Calculated properties

tetragonal VLi2F6 in P42/mnm, tetragonal, substitutional Pb on the Li site (Pb_Li), 1/8 substitution; DFT-r2SCAN; cell spin magnetic moment 5 μB; maximum site-projected spin moment 1.146 μB
tetragonal TiBaN2 in P4/nmm, tetragonal, neutral Ti monovacancy (VTi), supercell size: 32 atoms; PBEsol+SOC; cell spin magnetic moment 2.087 μB; maximum site-projected spin moment 0.665 μB; largest orbital moment magnitude on any atom 0.007 μB
triclinic Ag3CsF6 in P1, triclinic, substitutional Hg on the Ag site (HgAg) (site 1 of 3), 1/9 substitution; DFT-r2SCAN (remark: doubtful); cell spin magnetic moment 1 μB; maximum site-projected spin moment 0.447 μB
O1-NiO2 in P-3m1, trigonal, substitutional Cu on the Ni site (CuNi), 1/9 substitution; r2SCAN+rVV10; cell spin magnetic moment 1 μB; maximum site-projected spin moment 0.543 μB
orthorhombic AlGd3O in C222, orthorhombic, substitutional Pb on the Al site (PbAl), 1/6 substitution; DFT-HSE06; cell spin magnetic moment 0.054 μB; maximum site-projected spin moment 7.106 μB
ilmenite-type MgGeO3 in R-3, As substituting for Ge, 1 in 8; HLE17; cell spin magnetic moment 1.011 μB; maximum site-projected spin moment 0.237 μB
trigonal Ga2InPAs2 in P3m1, trigonal, substitutional C on the P site (CP) (site 2 of 2), 1/8 substitution; DFT-r2SCAN (remark: doubtful: the moment doesn't fit the electron count, so bands are partly filled on this k-mesh); cell spin magnetic moment 0.547 μB; maximum site-projected spin moment 0.031 μB
rhombohedral CuYF6 in R-3, rhombohedral, neutral interstitial O (O_i), supercell size: 32 atoms; r2SCAN+D3(BJ); cell spin magnetic moment 8 μB; maximum site-projected spin moment 1.266 μB
orthorhombic MoV2HfO10 in Pmn21, orthorhombic, substitutional In on the Hf site (In_Hf), 1/4 substitution; DFT-PBEsol; cell spin magnetic moment 0.997 μB; maximum site-projected spin moment 0.101 μB
Zr2N2O in C2/m, neutral Zr vacancy (6-fold site), 30-atom cell; r2SCAN+rVV10; cell spin magnetic moment 3.994 μB; maximum site-projected spin moment 0.794 μB
monoclinic LiO2 in P21/c, monoclinic, neutral O monovacancy (VO) (4-fold site), supercell size: 24 atoms; DFT (LDA); cell spin magnetic moment 1.917 μB; maximum site-projected spin moment 0.381 μB
GaP, substitutional Mo on the Ga site (MoGa), 1/16 substitution; DFT-PBEsol; cell spin magnetic moment 1 μB; maximum site-projected spin moment 0.539 μB
triclinic VMnMgP2O8F2 in P-1, triclinic, neutral P monovacancy (v_P), supercell size: 30 atoms; DFT-PBEsol; cell spin magnetic moment 7 μB
zinc-blende ZnSe in F-43m, Zr substituting for Zn, 1 in 16; DFT-PBEsol; cell spin magnetic moment 1.926 μB; maximum site-projected spin moment 0.956 μB
keatite (SiO2), substitutional Pd on the Si site (PdSi) (site 1 of 2), 1/12 substitution; DFT (LDA); cell spin magnetic moment 2 μB; maximum site-projected spin moment 0.804 μB
trigonal TlAgGeF6 in P312, trigonal, substitutional O on the F site (OF), x_O = 16.7%; DFT-r2SCAN; cell spin magnetic moment 1 μB; maximum site-projected spin moment 0.391 μB
monoclinic ZrPbO3 in P21/c, monoclinic, substitutional N on the O site (NO) (next to 3 Zr), 1/24 substitution; DFT-PBEsol; cell spin magnetic moment 1 μB; maximum site-projected spin moment 0.470 μB
trigonal MoWV2Te8 in P3m1, trigonal, neutral vanadium monovacancy (v_V) (site 1 of 2), supercell size: 48 atoms; DFT-r2SCAN (remark: doubtful: the moment doesn't fit the electron count, so bands are partly filled on this k-mesh); cell spin magnetic moment 5.293 μB; maximum site-projected spin moment 1.253 μB
monoclinic PbN3Cl in P21/m, monoclinic, substitutional S on the Cl site (SCl), 1/6 substitution; r2SCAN+rVV10 (remark: doubtful: the moment doesn't fit the electron count, so bands are partly filled on this k-mesh); cell spin magnetic moment 0.750 μB; maximum site-projected spin moment 0.285 μB
hexagonal LiO in P63/mmc, Ti substituting for Li (site 2 of 2), 1 in 16; DFT-PBEsol; cell spin magnetic moment 3 μB; maximum site-projected spin moment 0.363 μB
trigonal TiZrHfS6 in P3m1, trigonal, substitutional P on the S site (PS) (site 1 of 6), 1/24 substitution; rVV10 (remark: doubtful); cell spin magnetic moment 0.333 μB; maximum site-projected spin moment 0.071 μB
GdNbO4 in C2/c, Zr substituting for Nb, 1 in 4; BEEF-vdW; cell spin magnetic moment 27 μB; maximum site-projected spin moment 6.753 μB
monoclinic ZnCa5O6 in C2/m, monoclinic, substitutional Ga on the Zn site (GaZn), 1/4 substitution; DFT-r2SCAN; cell spin magnetic moment 1 μB; maximum site-projected spin moment 0.333 μB
Mg2CdZn5O8 in P3m1, neutral Cd vacancy, 64-atom cell; DFT (LDA); cell spin magnetic moment 0.000 μB; maximum site-projected spin moment 0.000 μB
FrMnCl3 in P63/mmc, Bi substituting for Mn, 1 in 6; DFT-PBEsol; cell spin magnetic moment 24 μB; maximum site-projected spin moment 4.390 μB
rhombohedral ZnK4Sb2 in R-3m, rhombohedral, substitutional Cu on the Zn site (CuZn), 1/4 substitution; DFT-HSE06; cell spin magnetic moment 1 μB; maximum site-projected spin moment 0.221 μB
scheelite-type VYO4, substitutional Te on the vanadium site (Te_V), 1/4 substitution; DFT-PBEsol; cell spin magnetic moment 1 μB; maximum site-projected spin moment 0.192 μB
orthorhombic NiPuC2 in Amm2, orthorhombic, substitutional S on the C site (SC), x_S = 25%; PBEsol+SOC; cell spin magnetic moment 8.928 μB; maximum site-projected spin moment 4.395 μB; largest orbital moment magnitude on any atom 2.483 μB
trigonal Al2Sc3YN6 in P-3m1, trigonal, neutral Y monovacancy (VY), supercell size: 48 atoms; DFT-PBEsol (remark: doubtful: the moment doesn't fit the electron count, so bands are partly filled on this k-mesh); cell spin magnetic moment 1.203 μB; maximum site-projected spin moment 0.107 μB
2H-SnS2, substitutional Ag on the Sn site (AgSn), 1/9 substitution; DFT (LDA); cell spin magnetic moment 0.983 μB; maximum site-projected spin moment 0.161 μB
rhombohedral SrRaS2 in R-3m, rhombohedral, substitutional As on the S site (AsS), 1/14 substitution; DFT-PBEsol; cell spin magnetic moment 0.999 μB; maximum site-projected spin moment 0.308 μB
CsMgH3 in R-3m, Na substituting for Mg (site 1 of 2), 16.7% Na; PBEsol+D3(BJ) (remark: doubtful); cell spin magnetic moment 0.260 μB; maximum site-projected spin moment 0.024 μB